## EuGaSn (P6$_3$/mmc)
DFT-r2SCAN results
electrons per atom (filled shells, Eu 5d): 1.6
band centre from the Fermi level (filled shells, Eu 5d): -3.27 eV
electrons per atom (filled shells, Eu 4f): 6.9
band centre from the Fermi level (filled shells, Eu 4f): -0.49 eV
electrons per atom (filled shells, Ga 4s): 1.1
band centre from the Fermi level (filled shells, Ga 4s): -6.97 eV

## Y$_3$S$_2$ (R$\bar{3}$m)
DFT-r2SCAN results
electrons per atom (filled shells, Y 4d): 2.1
band centre from the Fermi level (filled shells, Y 4d): -2.84 eV
electrons per atom (filled shells, S 3p): 4.6
band centre from the Fermi level (filled shells, S 3p): -5.43 eV

## Nb$_3$WTe$_6$Se$_2$ (Imm2)
r2SCAN+rVV10 results
electrons per atom (filled shells, Te 5p): 4.1
band centre from the Fermi level (filled shells, Te 5p): -2.76 eV
electrons per atom (filled shells, Se 4p): 4.3
band centre from the Fermi level (filled shells, Se 4p): -3.48 eV

## Ca$_2$CuP$_2$ (C2/m)
DFT-r2SCAN results
electrons per atom (filled shells, Cu 3d): 9.8
band centre from the Fermi level (filled shells, Cu 3d): -4.05 eV
electrons per atom (filled shells, P 3p): 4.6
band centre from the Fermi level (filled shells, P 3p): -3.36 eV